{"compound": "amorphous InGaZnO4 (cooled at 270 K/ps)", "system": "Ga atom (bonded to 4 O at 1.80 to 1.92 Å), defect-free, quenched sample 5", "method": "HSE06 on r2SCAN geometries", "remark": "such values missed their lab check; a learned potential made the glass; the sign means little, as η is near 1", "⁷¹Ga quadrupolar coupling constant C_Q [MHz]": -16.4}